Simulation summary

C12H10Br6CuN2O2 in P21/c was studied in r2SCAN+rVV10, where its volume equals 14.1 Å³/atom. Rb2(AsF6)Br in C2/m was studied in r2SCAN meta-GGA, where its energy above hull equals 24 meV/atom, its cohesive energy equals 3.59 eV/atom and its density equals 3.51 g/cm³. Within r2SCAN+rVV10, monoclinic La2(C4O4)(SO4)2·4H2O in P2_1/c is found to have an elastic constant (C11) of 90.4 GPa, an elastic constant (C12) of 36.1 GPa, an elastic constant (C13) of 34.1 GPa, an elastic constant (C22) of 77.1 GPa, an elastic constant (C23) of 40.0 GPa and an elastic constant (C33) of 94.1 GPa. Within r2SCAN meta-GGA, tetragonal YPdZnGa2 in I-4m2 is found to have a field gradient Vzz (Y) of 1.95 ×10²¹ V/m², a field gradient's asymmetry (Y) of 0.00, a field gradient Vzz (Pd) of -1.63 ×10²¹ V/m², a field gradient's asymmetry (Pd) of 0.00, a quadrupole coupling size (Pd) of 26.0 MHz and a highest NQR line (Pd) of 7.79 MHz. Within r2SCAN meta-GGA, tetragonal CsH4F5 in I4_1/a is found to have a mean electron effective mass of 0.60 m_e. Within r2SCAN meta-GGA, cubic Au4SnSb in F-43m is found to have a nearest neighbours (Au–Au) of 2.81 Å, a nearest neighbours (Au–Sb) of 3.29 Å and a nearest neighbours (Au–Sn) of 3.29 Å. Within r2SCAN+rVV10, orthorhombic Yb(OH)2Cl in Pnma is found to have a field gradient Vzz (Cl) of -5.03 ×10²¹ V/m², a field gradient's asymmetry (Cl) of 0.48, a quadrupole coupling size (Cl) of 9.94 MHz and a highest NQR line (Cl) of 5.16 MHz. Within r2SCAN meta-GGA, orthorhombic YRhCu4 in Cmmm is found to have a unscreened plasma energy of free electrons of 4.50 eV, a least unscreened plasma energy over polarisations of 3.19 eV, a lowest plasmon of 12.31 eV, a plasmonic quality −ε1/ε2 at 633 nm of 0.37, a sunlight absorbed by an opaque piece of 33 % and a daylight through a 10 nm film of 20 %. Within r2SCAN+U, orthorhombic AgZnCo2F8 in Cmmm is found to have a mean Bader basin volume (Ag) of 15.1 Å³, a mean Bader basin volume (Zn) of 8.5 Å³, a mean Bader basin volume (Co) of 9.4 Å³ and a mean Bader basin volume (F) of 13.1 Å³. Within r2SCAN meta-GGA, monoclinic Sc2Cr3Si4 in P2_1/c is found to have a net magnetic moment of 0.24 μB/atom. KCdPS4 in P21/m was studied in r2SCAN+rVV10, where its volume equals 23.6 Å³/atom. Within r2SCAN meta-GGA, orthorhombic La2NiIr in Amm2 is found to have an interband ε2 (3 eV) of 16 and an interband ε2 (5 eV) of 7.6. Within r2SCAN meta-GGA, cubic YFe4In in F-43m is found to have a field gradient Vzz (Y) of 0.00 ×10²¹ V/m², a field gradient Vzz (Fe) of -7.55 ×10²¹ V/m², a field gradient's asymmetry (Fe) of 0.00 and a field gradient Vzz (In) of 0.00 ×10²¹ V/m². tetragonal CoGa5 in I4/mcm was studied in r2SCAN meta-GGA, where its colour CIELAB (L*) equals 84, its colour CIELAB (a*) equals 1, its colour CIELAB (b*) equals 2 and its colour CIELAB (C*) equals 2. Within r2SCAN meta-GGA, PuPO4 monazite is found to have a magnetisation of 0.79 T. Within r2SCAN meta-GGA, NbNiRu2 in P4/mmm is found to have a mean interband ε2 from 800 to 2500 nm of 47.